crystal & space group & case & measured & functional & remark & result \\
\hline
bixbyite In2O3 & - & native O interstitial, charge -2, atom: In with 7 O at 2.14 to 2.38 Å, 2.1 Å from the defect & - & r2SCAN ΔSCF & such values missed their lab check, which had only other elements & core-level In 3d binding-energy shift (relative to the same site in the perfect crystal) -0.99 eV; core-level In 3d binding-energy shift (relative to the mean over In's sites in the perfect crystal) -0.98 eV; initial-state part of the In 3d shift (relative to the same site in the perfect crystal) -0.99 eV; final-state (screening) part of the In 3d shift (relative to the same site in the perfect crystal) 0.00 eV \\
hexagonal LaIr3B2 & P6/mmm & r2SCAN-relaxed structure & - & HSE06 + Boltzmann transport with a constant relaxation time & the same calculation in r2SCAN missed its lab check on Hall coefficients for a constant mean free path; so anisotropic that a polycrystal's value can lie far from the mean & ordinary weak-field Hall coefficient at 295 K (negative if electron-like) (field along a) 6.86 ×10⁻¹⁰ m³/C; ordinary weak-field Hall coefficient at 295 K (negative if electron-like) (field along c) 4.50 ×10⁻¹⁰ m³/C; ordinary weak-field Hall coefficient at 295 K (negative if electron-like) (averaged over directions) 6.07 ×10⁻¹⁰ m³/C \\
Ta(HF)NF(ads) → TaNF(ads) + HF(ads) on ε-TaN(10-11) (N termination) & - & - & - & harmonic transition-state theory on RPBE//rev-vdW-DF2 & freeing the products takes more than this barrier; a reactant or product has no intact minimum & log10 of the forward rate constant in s⁻¹ (200 °C) 10.7; log10 of the forward rate constant in s⁻¹ (300 °C) 11.2; log10 of the forward rate constant in s⁻¹ (400 °C) 11.5 \\
(0 1 1) orthorhombic PtSi surface & Pnma & outer planes as cut: Pt2/Si2/Si2/Pt2 at depths of 0.0/0.9/1.9/2.7 Å, axes: 5.7 × 3.6 × 6.0 Å & PtSi (Pnma): work function 5.4 eV (300 K) & RPBE//rev-vdW-DF2 & not checked against measurements & work function 4.83 eV \\